## As1 Au1 C2 Mn4 (P6̄m2, no. 187)
vdW-DF-cx results
spin polarisation near the Fermi level: -47.61 %
largest spin moment on one atom: 2.320 μB

## Al4 Mn1 Pd5 (P4/mmm, no. 123)
PBEsol results
remark: not the ground state
spin polarisation near the Fermi level: -8.53 %
shear modulus (Hill average): 48.08 GPa
Young's modulus (Hill average): 131.6 GPa
elastic constant C11: 191.9 GPa
elastic constant C12: 152.2 GPa
elastic constant C13: 155.9 GPa

## Mo1 S2 Se4 Sn2 (C2/m, no. 12)
LAK results
remark: doubtful
spin polarisation near the Fermi level: 86.85 %

## MnFe6Ge (P-6m2), +3.6% uniaxial strain along [11-20], other dimensions held
HSE06 results
spin polarisation near the Fermi level: -31.02 %
largest spin moment on one atom: 3.957 μB

## Cu1 F6 Zr1 (Fm3̄m, no. 225), in the ZrAuF₆ lattice
MVS results
spin polarisation near the Fermi level: -100 %
largest spin moment on one atom: 0.805 μB

## RhCo3Ni2Ga6 (I4/mmm), +3% biaxial strain in the (110) plane
PBEsol results
spin polarisation near the Fermi level: -2.52 %
largest spin moment on one atom: 0.221 μB
energy relative to the unstrained cell: 11.04 meV/atom
mean in-plane stress, positive in tension: 4.693 GPa

## Co1 F6 Y1 (R3̄, no. 148)
r2SCAN results
spin polarisation near the Fermi level: -100 %
largest spin moment on one atom: 3.255 μB

## Al2 Fe3 (Fdd2, no. 43), (010)-plane biaxial strain: -1.6%
r2SCAN results
spin polarisation near the Fermi level: -42.46 %
largest spin moment on one atom: 2.445 μB

## Hf1 Mo1 S6 Zr1 (P3̄1c, no. 163)
r²SCAN+D3(BJ) results
spin polarisation near the Fermi level: 94.36 %
largest spin moment on one atom: 1.617 μB

## Hf1 Mn3 Zr2 (P3̄m1, no. 164), ferromagnetically ordered
SCAN results
spin polarisation near the Fermi level: -53.61 %
largest spin moment on one atom: 3.560 μB

## Fe1 H1 O1 Se1 (Pm, no. 6), (010)-plane biaxial strain: -2%
r2SCAN results
remark: doubtful
spin polarisation near the Fermi level: 11.44 %